{"formula": "TiAl2", "sg": "Cmmm", "case": "vacancy–oxygen complex (v_Al–O_i), V_Al(4j), a shorter than b", "xc": "DFT (r2SCAN)", "relaxation volume in a 216-site supercell [Å^3]": 0.2, "d_min(defect–Al) [Å]": 1.93, "offset of the O atom from the centre of the vacant lattice site [Å]": 2.17, "Bader net charge of the oxygen atom forming the defect [e]": -1.71}
{"formula": "SiO2 on (001) silicon (model 3)", "case": "Si atom (bonded to 2 O at 1.65 Å, 1 B at 1.98 Å and 1 Si at 2.41 Å; bonded to the added B; 0.5 Å into the amorphous SiO2 from the interface) at a Si dangling bond (backed by three Si, a centre of the Pb family) with B in place of the Si (charge 0; 1.2 Å into the Si from the interface) in a stack", "xc": "r²SCAN ΔSCF on HSE06 geometries", "remark": "atoms' shifts narrowly missed their lab check; one small model of the interface; the frozen core made Si's shifts 12% too large in test molecules", "Si 2p binding energy shift with respect to the same atom without the defect [eV]": -0.08}
{"formula": "the aqueous cleavage of the Si-Ge bond of Si(GeH3)(OH)2-GeH3 (a cluster model of SiGe) by water", "case": "3 further explicit waters, in pure water, associative path", "xc": "ωB97M-V/C-PCM//B3LYP-D4", "remark": "this method missed its lab check; the change with temperature is unreliable; ωB97M-V's barriers for Ge and SiGe are far above those from measured etch rates", "decadic logarithm of the Eyring–Polanyi rate per bond in s⁻¹ at 80 °C in neat water": 0.1, "decadic logarithm of the Eyring–Polanyi rate per bond in s⁻¹ at 160 °C in neat water": 0.9}
{"formula": "the reaction Si2H6* → 2 SiH3* on Si-terminated HfSi(210) (axes b < c < a)", "xc": "rev-vdW-DF2", "remark": "this method missed its lab check", "TS energy vs. gas-phase reactant [eV]": -1.45}